Calculated properties

gaseous Ta(SiH3)Cl4, name: tetrachloro(silyl)tantalum by binary-encounter-Bethe (BEB) theory on G0W0 levels//ωB97X-D3(BJ) (remark: not checked against measurements) => total ionization cross section at an incident electron energy of 70 eV 22.7 Å², total ionization cross section at an incident electron energy of 100 eV 21.6 Å², total ionization cross section at an incident electron energy of 200 eV 16.5 Å², total ionization cross section at an incident electron energy of 500 eV 9.36 Å², total ionization cross section at an incident electron energy of 1000 eV 5.60 Å²
gaseous Ru(allyl)(CO)2, name: (allyl)dicarbonylruthenium by binary-encounter-Bethe (BEB) theory on G0W0 levels//ωB97X-D3(BJ) (remark: not checked against measurements) => total ionization cross section at an incident electron energy of 70 eV 20.6 Å², total ionization cross section at an incident electron energy of 100 eV 20.3 Å², total ionization cross section at an incident electron energy of 200 eV 16.6 Å², total ionization cross section at an incident electron energy of 500 eV 9.95 Å², total ionization cross section at an incident electron energy of 1000 eV 6.09 Å²
gaseous SiBrI3, name: bromotriiodosilane by binary-encounter-Bethe (BEB) theory on G0W0 levels//ωB97X-D3(BJ) (remark: not checked against measurements) => total ionization cross section at an incident electron energy of 70 eV 23.2 Å², total ionization cross section at an incident electron energy of 100 eV 21.1 Å², total ionization cross section at an incident electron energy of 200 eV 15.3 Å², total ionization cross section at an incident electron energy of 500 eV 8.32 Å², total ionization cross section at an incident electron energy of 1000 eV 4.89 Å²
gaseous GeMe3(dmae), name: (2-dimethylaminoethoxy)trimethylgermane by binary-encounter-Bethe (BEB) theory on G0W0 levels//ωB97X-D3(BJ) (remark: not checked against measurements) => total ionization cross section at an incident electron energy of 70 eV 29.4 Å², total ionization cross section at an incident electron energy of 100 eV 28.5 Å², total ionization cross section at an incident electron energy of 200 eV 22.5 Å², total ionization cross section at an incident electron energy of 500 eV 13.1 Å², total ionization cross section at an incident electron energy of 1000 eV 7.92 Å²
gaseous PCl2(hmds), name: (bis(trimethylsilyl)amino)dichlorophosphine by binary-encounter-Bethe (BEB) theory on G0W0 levels//ωB97X-D3(BJ) (remark: not checked against measurements) => total ionization cross section at an incident electron energy of 70 eV 38.4 Å², total ionization cross section at an incident electron energy of 100 eV 36.7 Å², total ionization cross section at an incident electron energy of 200 eV 28.2 Å², total ionization cross section at an incident electron energy of 500 eV 16.1 Å², total ionization cross section at an incident electron energy of 1000 eV 9.68 Å²
gaseous HfCl3(NEtMe), name: trichloro(ethylmethylamido)hafnium by binary-encounter-Bethe (BEB) theory on G0W0 levels//ωB97X-D3(BJ) (remark: not checked against measurements) => total ionization cross section at an incident electron energy of 70 eV 25.2 Å², total ionization cross section at an incident electron energy of 100 eV 24.4 Å², total ionization cross section at an incident electron energy of 200 eV 19.0 Å², total ionization cross section at an incident electron energy of 500 eV 11.0 Å², total ionization cross section at an incident electron energy of 1000 eV 6.65 Å²
gaseous GeHMeCl, name: chlorohydrido(methyl)germanium by binary-encounter-Bethe (BEB) theory on G0W0 levels//ωB97X-D3(BJ) (remark: not checked against measurements) => total ionization cross section at an incident electron energy of 70 eV 10.8 Å², total ionization cross section at an incident electron energy of 100 eV 10.2 Å², total ionization cross section at an incident electron energy of 200 eV 7.68 Å², total ionization cross section at an incident electron energy of 500 eV 4.32 Å², total ionization cross section at an incident electron energy of 1000 eV 2.57 Å²
gaseous Se(OH)2, name: dihydroxoselenium by binary-encounter-Bethe (BEB) theory on G0W0 levels//ωB97X-D3(BJ) (remark: not checked against measurements) => total ionization cross section at an incident electron energy of 70 eV 8.04 Å², total ionization cross section at an incident electron energy of 100 eV 7.93 Å², total ionization cross section at an incident electron energy of 200 eV 6.45 Å², total ionization cross section at an incident electron energy of 500 eV 3.87 Å², total ionization cross section at an incident electron energy of 1000 eV 2.36 Å²
gaseous GeH(NMe2), name: (dimethylamido)hydridogermanium by binary-encounter-Bethe (BEB) theory on G0W0 levels//ωB97X-D3(BJ) (remark: not checked against measurements) => total ionization cross section at an incident electron energy of 70 eV 12.8 Å², total ionization cross section at an incident electron energy of 100 eV 12.2 Å², total ionization cross section at an incident electron energy of 200 eV 9.36 Å², total ionization cross section at an incident electron energy of 500 eV 5.35 Å², total ionization cross section at an incident electron energy of 1000 eV 3.21 Å²
gaseous RuF2(CO), name: carbonyldifluororuthenium by binary-encounter-Bethe (BEB) theory on G0W0 levels//ωB97X-D3(BJ) (remark: not checked against measurements) => total ionization cross section at an incident electron energy of 70 eV 10.3 Å², total ionization cross section at an incident electron energy of 100 eV 10.7 Å², total ionization cross section at an incident electron energy of 200 eV 9.43 Å², total ionization cross section at an incident electron energy of 500 eV 6.04 Å², total ionization cross section at an incident electron energy of 1000 eV 3.80 Å²
gaseous PH(NEtMe)2, name: bis(ethylmethylamino)phosphine by binary-encounter-Bethe (BEB) theory on G0W0 levels//ωB97X-D3(BJ) (remark: not checked against measurements) => total ionization cross section at an incident electron energy of 70 eV 27.1 Å², total ionization cross section at an incident electron energy of 100 eV 26.2 Å², total ionization cross section at an incident electron energy of 200 eV 20.5 Å², total ionization cross section at an incident electron energy of 500 eV 11.9 Å², total ionization cross section at an incident electron energy of 1000 eV 7.17 Å²
gaseous Si(O)Me, name: methyloxosilicon by binary-encounter-Bethe (BEB) theory on G0W0 levels//ωB97X-D3(BJ) (remark: not checked against measurements) => total ionization cross section at an incident electron energy of 70 eV 8.02 Å², total ionization cross section at an incident electron energy of 100 eV 7.81 Å², total ionization cross section at an incident electron energy of 200 eV 6.20 Å², total ionization cross section at an incident electron energy of 500 eV 3.64 Å², total ionization cross section at an incident electron energy of 1000 eV 2.20 Å²